Computed values

B substituting for Si at the coincidence interface of C54 TiSi2(001) with Ta-terminated WC-type TaN(0001), most stable site, one solute atom per 1.38 nm², matched at 7:19 surface cells, rotated by 4.2°, TaN strained by -1.2% and -1.8%, with a the shortest axis and c the longest | r2SCAN (remark: an idealized interface, with no sites tried inside the TaN; the host has moments that may be an artifact) | shortest B-Si distance from the solute: 2.14 Å | shortest B-Ti distance from the solute: 2.32 Å | shortest B-Ta distance from the solute: 2.46 Å | QTAIM charge of the B solute: -1.50 e | boron solute atomic volume from Voronoi analysis: 11.6 Å3
B substituting for Si at the coincidence interface of tetragonal MoSi2(110) with Ta-terminated WC-type TaN(0001), most stable site, solute coverage 1 atom per 0.71 nm², 4:9 coincidence cell, 0.1° rotation, TaN strained 2.8% and 2.5% | r2SCAN (remark: an idealized interface, with no sites tried inside the TaN) | shortest B-Si distance from the solute: 2.31 Å | shortest B-Mo distance from the solute: 2.32 Å | shortest B-Ta distance from the solute: 2.37 Å | QTAIM charge of the B solute: -0.84 e | boron solute atomic volume from Voronoi analysis: 11.7 Å3
interstitial B at the (114)[1-10] symmetric tilt grain boundary in C11b WSi2, lowest-energy site, one solute atom per 0.82 nm² | r2SCAN | shortest B-Si distance from the solute: 1.97 Å | shortest B-W distance from the solute: 2.25 Å | QTAIM charge of the B solute: -1.74 e | boron solute atomic volume from Voronoi analysis: 10.3 Å3
B_Si at the Σ11 (113)[1-10] symmetric tilt grain boundary in CaF2-type NiSi2, lowest-energy site, one solute atom per 0.72 nm² | r2SCAN | shortest B-Si distance from the solute: 1.93 Å | shortest B-Ni distance from the solute: 2.16 Å | QTAIM charge of the B solute: -1.20 e | boron solute atomic volume from Voronoi analysis: 10.3 Å3
B substituting for Si at the coincidence interface of tetragonal WSi2(110) with Si-terminated 3C-SiC(111), most stable site, solute coverage 1 atom per 0.71 nm², 4:9 coincidence cell, 0.2° rotation, SiC strained -1.7% and -2.5% | r2SCAN (remark: an idealized interface, with no sites tried inside the SiC) | shortest B-Si distance from the solute: 2.02 Å | shortest B-W distance from the solute: 2.27 Å | QTAIM charge of the B solute: -1.29 e | Hirshfeld-projected local moment on the B impurity atom: 0.00 μB | boron solute atomic volume from Voronoi analysis: 13.7 Å3
interstitial B at the B20 CoSi(001)/Ti-terminated TiN(111) interface, most stable site, solute coverage 1 atom per 1.15 nm², 6:15 coincidence cell, 0° rotation, TiN strained 1.5% and -2.4% | r2SCAN (remark: an idealized interface, with no sites tried inside the TiN; the host has moments that may be an artifact; the interface was relaxed in a higher electronic state) | shortest B-Si distance from the solute: 2.00 Å | shortest B-Co distance from the solute: 2.09 Å | shortest B-Ti distance from the solute: 2.21 Å | QTAIM charge of the B solute: -1.64 e | Hirshfeld-projected local moment on the B impurity atom: 0.00 μB | boron solute atomic volume from Voronoi analysis: 9.0 Å3
B_Si at the (111) twin boundary of MnP-type NiSi, lowest-energy site, one solute atom per 1.14 nm² | r2SCAN | shortest B-Si distance from the solute: 2.04 Å | shortest B-Ni distance from the solute: 2.07 Å | QTAIM charge of the B solute: -0.61 e | boron solute atomic volume from Voronoi analysis: 10.6 Å3